crystal  symmetry  case  functional  remark  result
δ-AuSn  -  biaxially strained by +2.4% in the (0001) plane  HSE06 hybrid DFT  -  D(E) averaged from about 0.2 eV below to about 0.2 eV above EF 0.318 states/eV per atom; Fermi velocity averaged over the Fermi surface 11.62 10⁵ m/s; half-trace of the in-plane stress tensor (compression negative) 2.764 GPa
KTlInTaSe4  I222  -  DFT-LDA  -  ΔEf -0.73 eV/atom
Na2TlPO4  I-42m  -  MACE-MPA-0 (machine-learned potential)  without LO-TO splitting  highest optical phonon frequency at Γ 913 cm-1
Pt2SO  Fmmm  -  rSCAN  doubtful: it includes the strain energy of another functional's geometry  E_mix (ref. PtS and PtO, both P42/mmc) 59.24 meV per atom
Co3Si  P6_3/mmc  -  r2SCAN meta-GGA  -  wavenumber of the lowest-lying optical phonon at the Brillouin zone centre (negative if imaginary) 49.58 cm-1
MoRu2Si  P4/mmm  -  r2SCAN meta-GGA  -  θD^el 538.1 K
In6AlP7  I-4m2  -  PET-MAD-S 1.6 (machine-learned potential)  -  V/N 24.9 Å^3/atom
ordered ZnSe0.25Te0.75  R3m  -  r2SCAN meta-GGA  -  hole effective mass (harmonic mean over directions) 0.244 m_e
ordered Mg0.75Zn0.25O  Pm-3m  -4.5% [111] uniaxial strain, lateral dimensions fixed  G0W0+BSE  -  refractive index at λ = 589 nm from the Bethe–Salpeter equation 1.794
Hg2OS  Cm  -  r2SCAN meta-GGA  -  density ρ 9.039 g/cm^3; average nearest-neighbor distance ⟨dNN⟩ 2.289 Å; a 13.28 Å; unit cell dimension b 3.896 Å; length of lattice vector c 6.546 Å; β (conventional cell) 102.9 deg
InGeGaTe3  P3m1  -  GGA-PBEsol  -  bulk elastic modulus 50 GPa
ZrHf2SSe5  P3m1  under 0.5 GPa pressure  r²SCAN+rVV10  -  V/N 24.5 Å^3/atom
Ba4MgTe5  R-3m  -  r2SCAN meta-GGA  -  density ρ 5.015 g/cm^3; average nearest-neighbor distance ⟨dNN⟩ 3.396 Å; a 4.833 Å; length of lattice vector c 59.50 Å; mean distance between the magnesium site and the 6 closest atoms 3.170 Å
Zr2GaN  R-3m  -  GGA-PBEsol  -  θD^el 451.0 K
CdHg2Te2Se  Cmc2_1  -  GAM  -  θD^el 136.2 K
Tl4InBr3I2  C2/m  -  r²SCAN+SOC  doubtful: it includes the strain energy of another functional's geometry  ΔEf -0.85 eV/atom
HfWSi  Pnma  -  rVV10  -  D(E) averaged from about 0.4 eV below to about 0.4 eV above EF 0.405 states/eV per atom
Pb3SnS4  R-3m  -  GGA-PBEsol  -  V/N 25.2 Å^3/atom
In5AlP4As2  P3m1  -  HSE06 hybrid DFT  -  calculated Eg 1.25 eV
TaMoSi4C6  P3m1  -  GGA-PBEsol  -  D(E) averaged from about 0.4 eV below to about 0.4 eV above EF 0.322 states/eV per atom
γ′-Ni3Al  Pm-3m  +0.8% biaxial strain in the (001) plane  HSE06 hybrid DFT  -  wavenumber of the lowest-lying optical phonon at the Brillouin zone centre (negative if imaginary) 210.9 cm-1
CuZnBi  Cmcm  -  HSE06 hybrid DFT  -  calculated Eg 0.00 eV
zinc monoarsenide  P-1  lattice parameters set to ZnP values  optB86b-vdW  -  D(E) averaged from about 0.2 eV below to about 0.2 eV above EF 0.078 states/eV per atom
ordered Ba0.5Sr0.5Ag2  Immm  lattice parameters set to BaSrCu4 values  r2SCAN meta-GGA  -  average nearest-neighbor distance ⟨dNN⟩ 2.721 Å; mean distance between the silver site and the 3 closest atoms 2.506 Å